Formula, Space group, Case, Theory, Result, experimental value
yttrium nickel phosphide Y2Ni12P7, "P-6, No. 174", -, GGA-PBE, cell parameter a 9.028 Å; lattice constant c 3.684 Å, -
Se, Pm-3m, -, HSE06, theoretical energy gap 0.00 eV, "Se (gray, helical chains, P3121): band gap = 1.84 eV"
Ti-In compound TiIn, "P4/mmm, No. 123", +0.75% uniaxial strain along [100], SevenNet-0 (machine-learned potential), strain-induced change in total energy 0.062 meV atom⁻¹; applied uniaxial stress (σ > 0 for tension) 0.126 GPa, -
Co-Pt-Cu compound CoPt2Cu, "R3m, No. 160", -, AM05, net magnetization 0.56 Bohr magnetons per atom, -
W-Pt-Ni compound W2PtNi, "Pmmm, No. 47", +1% biaxial strain in the (001) plane, GGA-PBEsol, electronic density of states near the Fermi level (within about 0.2 eV) 0.794 states/eV per atom; average Fermi velocity 3.578 10⁵ m/s; strain-induced change in total energy 5.439 meV atom⁻¹; mean in-plane stress σ∥ (positive = tensile) 6.094 GPa, -
Ge2Pb3C3Sn2, R3m, -, SevenNet-0 (machine-learned potential), E_f 0.92 eV/atom, -
lanthanum dialuminide, "Fd-3m, No. 227", on the lattice of EuAl2, LDA (VWN), electronic density of states near the Fermi level (within about 0.2 eV) 0.627 states/eV per atom, -
scandium tantalum magnesium arsenide ScTaMgAs, "Pmmn, No. 59", -, GGA-PBEsol, theoretical energy gap 0.00 eV, -